Calculated properties

We ran HSE06 on O at the P position in BaSi7P10 (P1, No. 1) (1a site at (0.54, 0.17, 0.91)) and found that its (+1/0) defect level above the top of the valence band is 1.35 eV and its (+1/0) defect level below the bottom of the conduction band is 0.03 eV.

When Sb vacancy in Sb3AsSe6 (P21/m) (site 2e at 0.43 0.25 0.86, in the growth that favours it most) is calculated with r2SCAN+rVV10 with HSE06 band edges, the formation energy with the Fermi level at midgap is -0.12 eV.